Computed values

[HSEsol] hexagonal InN, (11-20) face, thickness t = 5.4 Å: ionization energy = 5.89 eV
[HSE06@PBE] NaInSeTe (C2/m), (100) face, thickness t = 12.0 Å: ionization energy = 6.21 eV
[r²SCAN] B1 LiCl, (110) face, thickness t = 3.6 Å: ionization energy = 7.33 eV
[revPBE] ordered In0.2Al0.8Sb (R3m), (11-20) face, thickness t = 6.7 Å: ionization energy = 4.63 eV
[PBE+D3(BJ)] t-BaSnF4, two-dimensional (2D) nanosheet, thickness of 2 layers: ionization energy = 5.56 eV
[revPBE] AlVC2 (P63mc), (11-20) face, thickness t = 8.2 Å: ionization energy = 4.19 eV
[PBEsol+SOC] alpha-quartz GeO2 (P3121), (0001) face, thickness t = 9.5 Å: ionization energy = 8.24 eV
[PBE+D3(BJ)] WSeTe (Pnma), sheet, 2 layers: ionization energy = 4.69 eV
[r²SCAN] ordered Hf0.5Zr0.5O2 (I41/a), (110) face, thickness t = 7.1 Å: ionization energy = 6.08 eV
[vdW-DF-C09] LaCuOSe (P4/nmm), (100) face, thickness t = 4.0 Å: ionization energy = 4.35 eV
[GGA-PBEsol] ordered PdPtTe0.5Se1.5S2, two-dimensional (2D) nanosheet (remark: doubtful): ionization energy = 5.16 eV
[HSE06@PBE] tetragonal PbO, two-dimensional (2D) nanosheet, thickness of 2 layers: ionization energy = 5.02 eV
[RPBE+D3] MgCdSSe (P3m1), (11-20) surface, 8.3 Å film: ionization energy = 6.02 eV
[HSE06@PBE] LiCaP (P-62m), (10-10) face, thickness t = 6.0 Å: ionization energy = 3.44 eV
[HSE06@PBE] BaAg2SnS4 (I222), (001) face, thickness t = 8.3 Å: ionization energy = 6.04 eV
[GGA-PBE] InGa2Sb2Bi (P3m1), (11-20) face, thickness t = 8.9 Å: ionization energy = 4.22 eV
[GGA-PBEsol] SiGeO4 (P21), (100) surface, 4.3 Å film: ionization energy = 8.30 eV
[PW91] beta-Ge3N4, (0001) face, thickness t = 6.2 Å: ionization energy = 6.09 eV
[GGA-PBE] PtS2 (P-3m1), two-dimensional (2D) nanosheet, thickness of 3 layers: ionization energy = 5.22 eV
[r²SCAN+D3(BJ)] ordered WS0.5Se1.5 (C2/m), two-dimensional (2D) nanosheet, 1 monolayer (remark: doubtful): ionization energy = 5.28 eV
[GGA-PBE] SiO2 (Cc), (010) surface, 13.2 Å film: ionization energy = 6.53 eV; vs experiment: SiO2 (amorphous): ionisation energy = 9.4 eV
[r²SCAN] ordered CrI1.5Br1.5, two-dimensional (2D) nanosheet (remark: doubtful): ionization energy = 6.69 eV
[LDA] orthorhombic MgGeN2 (Pna21), (100) surface, 5.6 Å film: ionization energy = 5.07 eV
[r²SCAN] LaSi2NbO8 (I-4m2), (100) face, thickness t = 3.4 Å: ionization energy = 6.98 eV